First-principles data

formula; space group; system; method; remark; result
intermetallic Sc2CuGa3; P3m1, #156; -; HISS; -; near-Fermi-level density of states (DOS, window half-width ≈ 0.2 eV) 0.150 states/eV per atom
intermetallic AuAl; P63/mcm, #193; (0001) surface plane, 9.5 Å thick film; r²SCAN; -; near-Fermi-level density of states (DOS, window half-width ≈ 0.2 eV) 0.281 states/eV per atom
intermetallic SrLaAgIn; F-43m, #216; -; PBEsol; -; "near-Fermi-level density of states (DOS, window half-width ≈ 0.2 eV) 0.741 states/eV per atom; Fermi velocity averaged over the Fermi surface 4.049 10⁵ m/s; G_Hill 17.88 GPa; isotropic Young's modulus in the Voigt–Reuss–Hill (VRH) scheme 47.28 GPa; C11 57.08 GPa; C12 38.03 GPa"
intermetallic Ga2SnBi2; I4/mmm, #139; (101) surface plane, 3.7 Å thick film; PBEsol; doubtful; near-Fermi-level density of states (DOS, window half-width ≈ 0.2 eV) 0.638 states/eV per atom
intermetallic Ag5Cu2; R-3m, #166; (11-20) surface plane, 4.2 Å thick film; PBEsol; doubtful; near-Fermi-level density of states (DOS, window half-width ≈ 0.2 eV) 0.259 states/eV per atom
PtAu2; P-3m1; (11-20) surface, 5.7 Å film; r²SCAN; -; near-Fermi-level density of states (DOS, window half-width ≈ 0.2 eV) 0.531 states/eV per atom
barium germanide (Ba3Ge4); Immm, #71; (100) surface plane, 6.4 Å thick film; HSE06; -; near-Fermi-level density of states (DOS, window half-width ≈ 0.2 eV) 0.449 states/eV per atom
gold gallium tin antimonide (Au4GaSnSb2); I4/mmm, #139; (100) surface plane, 11.2 Å thick film; r²SCAN; -; near-Fermi-level density of states (DOS, window half-width ≈ 0.2 eV) 0.425 states/eV per atom
intermetallic La5CoAu2; Pbam, #55; (100) surface plane, 9.0 Å thick film; vdW-DF-cx; -; near-Fermi-level density of states (DOS, window half-width ≈ 0.2 eV) 1.088 states/eV per atom
MgRuAs; P-62m; -; LDA; -; near-Fermi-level density of states (DOS, window half-width ≈ 0.2 eV) 0.409 states/eV per atom
calcium zinc aluminum silicide (CaZn2AlSi); -; (100)-oriented slab, thickness ≈ 12 Å, indexed as {100} in the underlying tetragonal cell, Ba substituted for the outermost Ca; HSEsol+SOC; doubtful; near-Fermi-level density of states (DOS, window half-width ≈ 0.2 eV) 0.290 states/eV per atom
C1 N3 Nb3 Ti1; R3m, #160; (11-20) surface plane, 7.7 Å thick film; mTASK; -; near-Fermi-level density of states (DOS, window half-width ≈ 0.2 eV) 0.295 states/eV per atom
ZrMoN2; Pnma; (010) surface, 7.6 Å film; r²SCAN; -; near-Fermi-level density of states (DOS, window half-width ≈ 0.2 eV) 0.398 states/eV per atom
intermetallic Au2Sn; I4/mmm, #139; (101) surface plane, 13.6 Å thick film; HSE06; -; near-Fermi-level density of states (DOS, window half-width ≈ 0.2 eV) 0.289 states/eV per atom
intermetallic TaAu5; C2/m, #12; (100) surface plane, 17.9 Å thick film; HSE06; -; near-Fermi-level density of states (DOS, window half-width ≈ 0.2 eV) 0.357 states/eV per atom
intermetallic MnFeGa; I4mm, #107; (110) surface plane, 9.2 Å thick film; HSE06; -; "near-Fermi-level density of states (DOS, window half-width ≈ 0.2 eV) 0.259 states/eV per atom; spin polarization near E_F 14.58 %; largest on-site spin moment 3.890 μ_B"